DFT results

[r2SCAN+rVV10] Si(100) 2×1 with both atoms of every dimer bearing one H, etch step (*Si)2(*SiH)SiH + H2O(g) → (*Si)2(*SiH)Si(OH) + H2(g) (H2O replacing H), surface area of 1.18 nm² per cell (remark: not checked against measurements): adsorption energy of the unreacted molecule (negative = exothermic) = -0.25 eV, ΔE_rxn (separated reactants → separated products) = -0.60 eV, energy of the adsorbed product state with respect to the separated reactants = -0.65 eV, desorption energy (E_des) of the gas-phase product = 0.05 eV